{"formula": "YTiN", "sg": "Pmmn", "xc": "r2SCAN meta-GGA", "ρ [g/cm³]": 4.88, "energy relative to competing phases [meV/atom]": 69, "atomization energy per atom [eV atom⁻¹]": 5.84, "Fermi-level density of states [per eV per atom]": 0.51}
{"formula": "TaSe", "sg": "#12", "xc": "r2SCAN+rVV10", "ρ [g/cm³]": 11.33, "energy relative to competing phases [meV/atom]": 98, "atomization energy per atom [eV atom⁻¹]": 6.17, "Fermi-level density of states [per eV per atom]": 0.39}
{"formula": "WNiSi", "sg": "Pnma", "xc": "r2SCAN meta-GGA", "ρ [g/cm³]": 11.95, "atomization energy per atom [eV atom⁻¹]": 6.12, "Fermi-level density of states [per eV per atom]": 0.308}
{"formula": "Cu4O3", "sg": "I41/amd", "xc": "r2SCAN+U+rVV10", "ρ [g/cm³]": 6.10, "energy relative to competing phases [meV/atom]": 8, "measured": "density = 6.04 g/cm³ (paramelaconite, tetragonal)"}
{"formula": "Hg2MnF6", "sg": "P-1", "xc": "r2SCAN+U+rVV10", "ρ [g/cm³]": 7.08, "energy relative to competing phases [meV/atom]": 49}
{"formula": "Ca3Ag4Si3", "sg": "#14", "xc": "r2SCAN meta-GGA", "ρ [g/cm³]": 4.89, "energy relative to competing phases [meV/atom]": 33, "atomization energy per atom [eV atom⁻¹]": 3.54, "Fermi-level density of states [per eV per atom]": 0.32}
{"formula": "HgWI6", "sg": "#147", "xc": "r2SCAN+rVV10", "ρ [g/cm³]": 5.57, "energy relative to competing phases [meV/atom]": 102, "atomization energy per atom [eV atom⁻¹]": 2.34}
{"formula": "Bi6RhO12", "sg": "#148", "xc": "r2SCAN meta-GGA", "ρ [g/cm³]": 9.11, "atomization energy per atom [eV atom⁻¹]": 3.93}
{"formula": "Ag4RuO5", "sg": "#2", "xc": "r2SCAN meta-GGA", "ρ [g/cm³]": 7.38, "energy relative to competing phases [meV/atom]": 17, "atomization energy per atom [eV atom⁻¹]": 3.66, "Fermi-level density of states [per eV per atom]": 0.06}
{"formula": "Al4GeC2", "sg": "#143", "xc": "r2SCAN meta-GGA", "ρ [g/cm³]": 3.44, "energy relative to competing phases [meV/atom]": 100, "atomization energy per atom [eV atom⁻¹]": 4.83, "Fermi-level density of states [per eV per atom]": 0.09}
{"formula": "CaMn4C3", "sg": "#123", "xc": "r2SCAN meta-GGA", "ρ [g/cm³]": 5.38, "energy relative to competing phases [meV/atom]": 175, "atomization energy per atom [eV atom⁻¹]": 4.70, "Fermi-level density of states [per eV per atom]": 0.39}
{"formula": "Ag2NbO3", "sg": "Pma2", "xc": "r2SCAN+rVV10", "ρ [g/cm³]": 6.81, "energy relative to competing phases [meV/atom]": 53, "atomization energy per atom [eV atom⁻¹]": 5.32, "Fermi-level density of states [per eV per atom]": 0.05}